DFT results

| Compound | Symmetry | Functional | TDDFT principal electron energy-loss peak position [eV] |
|---|---|---|---|
| Pt6CaKB2 | P6/mmm, #191 | time-dependent LDA | 31.1 |
| Re2W3B4C3 | P3m1, #156 | time-dependent r2SCAN | 27.7 |
| W2B7 | P-3m1, #164 | time-dependent r2SCAN | 26.3 |
| lithium tetrachloroaluminate (LiAlCl4) | I4_1/a, #88 | time-dependent LDA | 19.8 |